Computed values

When cubic Fr₂NaYCl₆ [No. 225] is calculated with r2SCAN with spin–orbit coupling, the r2SCAN gap with the coupling is 5.60 eV. We ran r2SCAN+U on trigonal CsFeMo₂O₈ [No. 147] and found that its largest spin moment within a sphere is 4.05 μB.